First-principles data

Ni2Pt7 in Fmmm was studied in DFT-HSE06 (remark: doubtful), where its ΔE_f equals -0.2 eV per atom. Within PET-OMat-S (machine-learned potential), Fe3Co6Ni2Pd4 in P1 is found to have a ΔE_f of 0.1 eV per atom. Within rVV10, W5Se6Te4 in P-3m1 is found to have a ΔE_f of 0.0 eV per atom. Within PBEsol+D3, K2HgSe2 in C2/m (remark: doubtful: it includes the strain energy of another functional's geometry) is found to have a ΔE_f of -0.8 eV per atom. In4SeS3 in Cm was studied in rev-vdW-DF2, where its ΔE_f equals -0.6 eV per atom. Within WC, LaGaOSe2 in P4/nmm (remark: doubtful: it includes the strain energy of another functional's geometry) is found to have a ΔE_f of -1.9 eV per atom. Hg2SiSe4 in I-42m was studied in DFT-PBEsol, where its ΔE_f equals -0.3 eV per atom. Within PET-OMat-S (machine-learned potential), TaWV2GeSi in Pm is found to have a ΔE_f of -0.3 eV per atom.